Calculated properties

According to r²SCAN, the (010) surface of Al3CoCu2Hf2Zr (Amm2, No. 38) (11.1 Å slab) has a surface energy γ of 2.15 J/m^2.

According to HSE12s, the (100) surface of Mg2C3 (Pnnm) (13.2 Å film) has a theoretical energy band gap of 1.88 eV.

At the GGA-PBEsol level, HgLi2S3SnTe (Cm, No. 8) shows a mean nearest-neighbour (NN) distance of lithium for a coordination number of 4 of 2.483 Å.

At the DFT-LDA level, the (100) surface of SbTaTi (I4/mmm, No. 139) (8.0 Å slab) shows a workfunction of 4.54 eV.

According to BEEF-vdW, AlNi3Te4 (I-42m, No. 121) has a density of states N(E) averaged over approximately E_F ± 0.4 eV of 0.915 states/eV per atom.

According to r²SCAN, the (11-20) surface of Au2SbSn (R-3m, No. 166) (8.1 Å slab) has a surface energy γ of 0.65 J/m^2.

At the r2SCAN+D4 level, Al4InSb5 (Imm2, No. 44) shows an absorption edge at α = 10 μm⁻¹ of 2.224 eV, a R(589 nm) of 38.74 %, a refractive index at a wavelength of 589 nm of 4.279, an optical extinction coefficient at a wavelength of 589 nm of 0.266, a refractive index at a wavelength of 193 nm of 0.830 and an optical extinction coefficient at a wavelength of 193 nm of 2.265.

According to mBEEF, a neutral N self-interstitial in InN3ScY (P2/m, No. 10) (24-site supercell, all Δμ = 0 relative to the elemental phases) (remark: doubtful: it includes the strain energy of another functional's geometry) has an energy of formation of 2.49 eV.

At the HSE level, the (11-20) surface of V4N2PAs (P-6m2) (6.0 Å film) (remark: doubtful: it includes the strain energy of another functional's geometry) shows a surface energy γ of 1.62 J/m^2.

At the r2SCAN+D3(BJ) level, a N-for-O substitution (site 1 of 3) in Al2O4Sr (Ama2, No. 40) (12.5% N doping) shows a net spin magnetic moment per cell of 1 μ_B and a maximum local spin moment of 0.622 μ_B.

According to B3LYP, Hf3S2Se10Zr3 (Cm, No. 8) (remark: doubtful: it includes the strain energy of another functional's geometry) has a mixing energy relative to Zr3SSe5 and Hf3SSe5 in the P31m structure of 0.591 meV per atom.

At the N12 level, Ge2HfPd2Zr (Cm, No. 8) shows a density of states N(E) averaged over approximately E_F ± 0.4 eV of 0.284 states/eV per atom.